First-principles data

Crystal; Space group; Case; Theory; Remark; Result
single V adatom on clean InP(110); -; -; r2SCAN+rVV10; "this method missed its lab check on metal adatoms; functionals disagree on its spin; one such structure, met by chance"; adsorption energy from the isolated gas-phase atom, surface-incorporated or rearranged configuration -3.902 eV
the reaction NiN* → Ni* + N* on Al-terminated Ni2Al3(10-11); -; -; harmonic transition-state theory on r2SCAN+rVV10//rev-vdW-DF2; "the same calculation in rev-vdW-DF2 missed its lab check on barriers; the saddle has no imaginary mode on a rigid slab; the saddle is mainly another motion than the bond's breaking"; "log10 of the forward rate constant in s⁻¹ at 200 °C 12.2; log10 of the forward rate constant in s⁻¹ at 300 °C 12.3; log10 of the forward rate constant in s⁻¹ at 400 °C 12.3; log10 of the backward rate constant in site⁻¹ s⁻¹ at 300 °C and unit coverages -3.6"
bare amorphous Al2O3; -; "surface Al atom (bonded to 3 O, and to N of the adsorbate; 0.2 Å below the adsorbate-free surface's top heavy atom) beside intact adsorbed NH3, coverage 0.90 per nm²"; r2SCAN ΔSCF on r2SCAN+rVV10 geometries; one small patch, and a learned potential made the glass; "E_B(Al 2p3/2) − E_B(substrate Al 2p3/2) -0.63 eV; initial-state contribution to the Al 2p3/2 core-level shift relative to the substrate peak -1.03 eV; final-state component of the Al 2p3/2 CLS (referenced to the substrate line) 0.40 eV"
bare (10-10) face of beta-Si3N4; -; "Si atom (in C3H9Si; bonded to 3 C, and to N of the surface) of reacted SiMe3Cl (split into C3H9Si (on N) and Cl (on Si)), adsorbate coverage of 0.76 per nm²"; r2SCAN ΔSCF on r2SCAN+rVV10 geometries; "its lab check passed, but had no case like this; other products may be lower"; "Si 2p3/2 binding energy (referenced to the vacuum level of the adsorbate-free surface, calibrated to one measured line) 105.98 eV; E_B(Si 2p3/2) − E_B(substrate Si 2p3/2) -1.41 eV; initial-state contribution to the Si 2p3/2 core-level shift relative to the substrate peak -1.65 eV; final-state component of the Si 2p3/2 CLS (referenced to the substrate line) 0.24 eV"
Si40O40N18C10H14 model of amorphous SiOCN with 11 at.% hydrogen; -; reaction Si-C + HCl → Si-Cl + H-C of one molecule with one Si-C bond, one 2.03 Å bond selected for a low-lying TS, attacked Si [1 O, 1 N, 2 C], leaving C [4 Si], angles 99°, 115°, 116° to the bond; transition-state theory on r2SCAN+rVV10; "not checked against measurements; the glass is a bond-switching model; the highest of 2 saddles; no tunnelling or back reaction"; log10(A/s⁻¹) at 900 °C (ZPE term included in A) 12.3
strontium and tungsten co-doped tetragonal-phase HfO2 (P42/nmc), at 3.12% and 3.12% of cation sites, respectively; -; zero stress, one Hf30SrWO64 special quasirandom structure (SQS); DFT (LDA); "the same calculation in r2SCAN+rVV10 missed its lab check; the tetragonal cell is distorted, and is tetragonal only on average; linear only in small fields"; "average clamped static dielectric constant 31.9; minimum principal value of the static relative permittivity tensor at fixed strain 23.9; intermediate principal value of the clamped static dielectric tensor 31.7; maximum principal static dielectric constant, strain-clamped 40.2"
GaAlSb2; P-4m2; interstitial As, an ordered alloy; r2SCAN+rVV10; "the spin is unsure; a lower state may be missing"; "number of singly occupied orbitals in the +1 charge state 0.0; number of singly occupied orbitals in the 0 charge state 1; number of singly occupied orbitals in the -1 charge state 0.0; As site-projected magnetic moment inside the PAW augmentation sphere, defect charge 0 0.09 Bohr magnetons"
near-interfacial Zn_i defect in an a-HfO2/a-In3GaZn2O8 stack; -; 2.9 Å into the amorphous HfO2 from interface 2, bonded to 5 O at charge +2; HISS; "one site in one model; shallow levels aren't counted"; thermodynamically stable charge state for all Fermi levels in the gap of amorphous In3GaZn2O8 2 e
Si dangling-bond defect of the Si_2O≡Si type near the interface of SiO2 on Si(001); -; 1.2 Å into the Si from interface 1, total charge 0, reaction: Si-Cl + H2O → Si-OH + HCl; DFT-r2SCAN; "one path at one site in one model; an end point may not be fully relaxed; only H's modes are counted; not checked against measurements"; "zero-point energy contribution to the forward reaction barrier for hydrogen (¹H) -0.122 eV; zero-point correction to the forward migration or reaction barrier for ²H -0.086 eV; zero-point energy correction to the reverse barrier for hydrogen -0.021 eV; zero-point vibrational energy correction to the reverse activation barrier, deuterium isotope -0.015 eV; ΔZPE of reaction for H -0.101 eV; zero-point energy contribution to ΔE of reaction, with deuterium -0.071 eV"
an interstitial H2 molecule in amorphous In-Ga-Zn oxide (In:Ga:Zn = 3:2:1); -; mean over sites beside voids; HSE06 + transition-state theory with r2SCAN prefactors; "a learned potential made the glass; not checked against measurements"; "log10 of the lowest-barrier hop's rate per second, charge 0, H2 moving to another site, at 100 °C -0.6; log10 of the lowest-barrier hop's rate per second, charge 0, H2 moving to another site, at 250 °C 3.2; log10 of the lowest-barrier hop's rate per second, charge 0, H2 moving to another site, at 400 °C 5.2"
zinc-blende SiGe; F-43m; Ga on Si's site next to P on Ge's site, an ordered alloy, charge 0, C3v symmetry, local vibrational mode: the 3rd highest of 4, mostly of atoms other than the defect's P, 2-fold degenerate, in a phonon gap; HSE06 at r2SCAN's lattice; its lab check passed, but had no case like this; harmonic vibrational frequency (64-site supercell, single k-point) 273 1/cm
Ta; Im-3m, #229; bromine at an interstitial site, preferred site, Br with 6 Ta nearest neighbors, HBr as Br source and H2 as by-product; PBEsol on rescaled r2SCAN geometries; not checked against measurements; "solution energy E_sol excluding zero-point energy 4.37 eV; ΔE_sol (with r2SCAN ZPE correction) 4.39 eV"
fluorine-terminated m-ZrO2(-111) with a F surface density of 18.0 nm⁻²; -; "reaction Zr(THF)* + THF(g) → Zr(THF)2* at a top Zr atom (originally bonded to 6 F; already out on the surface, 6.4 Å from its lattice site), rebuilt surface geometry, in-plane cell area 1.33 nm²"; rev-vdW-DF2//r2SCAN+rVV10; "not checked against measurements; includes a rearrangement of the surface; the last uptake includes an O atom's return to its site; the surface has many rebuilt forms, and lower ones may exist; the surface is metastable, as it has a lower form"; ligand-uptake reaction energy -1.45 eV
R-type MoSi2N4 bilayer with AbBcBbA BcCaCcB stacking; -; compressed along the stacking direction at 1 GPa, stacking written bottom first, anions in caps; HSE06 on r2SCAN+rVV10 geometries; not checked against measurements; "energy of the valence band top at the Gamma point measured from the vacuum level above -5.684 eV; share of the VBM partial charge density in layer 1 from the bottom 93 %; share of the VBM partial charge density in layer 2 from the bottom 7 %; K-point conduction-band minimum (CBM) measured from the upper-surface vacuum level -3.483 eV; layer 1 character of the conduction-band minimum (bottom layer = 1) 0.00 %; layer 2 character of the conduction-band minimum (bottom layer = 1) 100 %"
gaseous SbMe2(tBu); -; name: (tert-butyl)dimethylantimony; G0W0@ωB97X-D3(BJ)//ωB97X-D3(BJ); not checked against measurements; "electron binding energy of occupied level 8, numbered downward from the highest with degenerate levels taken together 14.5 eV; electron binding energy of occupied level 9, numbered downward from the highest with degenerate levels taken together 15.0 eV; electron binding energy of occupied level 10, numbered downward from the highest with degenerate levels taken together 15.1 eV; electron binding energy of occupied level 11, numbered downward from the highest with degenerate levels taken together 16.5 eV; electron binding energy of occupied level 12, numbered downward from the highest with degenerate levels taken together 18.3 eV; electron binding energy of occupied level 13, numbered downward from the highest with degenerate levels taken together 22.1 eV"
4H-SiC; -; beryllium-on-carbon substitution, 4H polytype, charge +4, on the C site with 4 Si at 1.89 Å, atom: Be with 3 C at 1.83 Å and 6 Si at 2.31 to 2.39 Å, part of the defect; r2SCAN ΔSCF; "such values missed their lab check, which had only other elements; functionals differ on Be's initial-state shifts"; "initial-state Be 1s binding-energy shift with respect to the Be_Si defect with charge -2 5.14 eV; final-state screening term in ΔE_B(Be 1s) relative to Be_Si(q = -2) -0.20 eV"